Task: estimate the PBEsol result for Sc2GaAlN4 in P4mm.
Answer: elastic stiffness constant C33 403.6 GPa, elastic stiffness constant C44 180.0 GPa, isotropic Poisson ratio (VRH) 0.213, polycrystalline P-wave velocity 9.245 km/s, polycrystalline transverse sound velocity 5.584 km/s and θD from elastic constants 848.7 K

Task: estimate the r2SCAN result for Fe6IrAl in R-3m.
Answer: elastic stiffness constant C33 339.6 GPa, elastic stiffness constant C44 61.53 GPa, maximum spin magnetic moment on a single atom 3.009 Bohr magnetons, isotropic Poisson ratio (VRH) 0.316, polycrystalline P-wave velocity 5.458 km/s and polycrystalline transverse sound velocity 2.831 km/s

Task: estimate the PBEsol result for WPt6Ga in P4/mmm.
Answer: elastic stiffness constant C33 360.4 GPa, elastic stiffness constant C44 97.13 GPa, isotropic Poisson ratio (VRH) 0.347, polycrystalline P-wave velocity 4.453 km/s, polycrystalline transverse sound velocity 2.155 km/s and θD from elastic constants 292.7 K

Task: estimate the PBEsol result for Ac2CrAlO6 in P4/mmm (remark: not the ground state).
Answer: elastic stiffness constant C33 365.3 GPa, elastic stiffness constant C44 126.4 GPa, maximum spin magnetic moment on a single atom 2.386 Bohr magnetons, isotropic Poisson ratio (VRH) 0.242, polycrystalline P-wave velocity 6.376 km/s and polycrystalline transverse sound velocity 3.720 km/s